Computed values

| Compound | Space group | Case | Functional | Remark | Substitution energy E_sub [eV] |
|---|---|---|---|---|---|
| Ta3NbN4 | Pmm2 | Mo substituting for Ta (site 2 of 3), 1 in 12 | MACE-MPA-0 (machine-learned potential) | - | 1.63 |
| NbMoAl6 | P4/mmm | substitutional tin on the aluminum site (next to 8 Al and 4 Mo), substitution level 1/24 | r2SCAN | doubtful: it includes the strain energy of another functional's geometry | 1.75 |
| Sn2SiGe3 | P3m1 | In substituting for Sn (site 2 of 2), 1 in 8 | optB88-vdW | doubtful: it includes the strain energy of another functional's geometry | 0.27 |
| double perovskite Ba2ScNbO6 | - | substitutional strontium on the scandium site, substitution level 1/4 | r2SCAN | doubtful: it includes the strain energy of another functional's geometry | 6.24 |
| Hf2CuZnSi4 | P-4m2 | substitutional cadmium on the zinc site, substitution level 1/4 | PBEsol | - | 1.05 |
| WN | P6_3/mmc | substitutional niobium on the tungsten site (site 2 of 2), substitution level 1/16 | SevenNet-0 (machine-learned potential) | - | -1.02 |
| TaSiC2 | P3m1 | substitutional vanadium on the silicon site (site 3 of 3), substitution level 1/9 | PBEsol | - | 0.14 |
| GeSi2C2Sn | P3m1 | Ga substituting for Ge, 1 in 4 | PET-MAD-S 1.6 (machine-learned potential) | - | 0.15 |
| TaNb2C3 | P-3m1 | Sb substituting for Nb, 1 in 8 | PBEsol | - | 5.98 |
| Al2NP | R3m | substitutional indium on the aluminum site (4-fold site), substitution level 1/14 | PBEsol+D3 | doubtful: it includes the strain energy of another functional's geometry | 2.00 |
| Ni2AgSn | Fm-3m | substitutional lithium on the nickel site, substitution level 1/16 | PBE | - | -0.74 |
| NaCuO2 | C2/m | substitutional magnesium on the sodium site, substitution level 1/12 | PBE | - | -1.84 |
| HfTaTe4 | P-3m1 | Zr substituting for Hf, 1 in 4 | MACE-MPA-0 (machine-learned potential) | doubtful: it includes the strain energy of another functional's geometry | -0.18 |
| beta-InSe | - | substitutional arsenic on the selenium site, substitution level 1/16 | SevenNet-0+D3(BJ) (machine-learned potential) | - | 1.34 |
| ordered Ge0.125Si0.875 | P3m1 | substitutional tin on the germanium site, substitution level 1/4 | PBEsol | - | 0.64 |
| ordered Hf0.5Zr0.5SiSe0.75S0.25 | Cm | substitutional nickel on the silicon site, substitution level 1/16 | PBE | doubtful | 1.18 |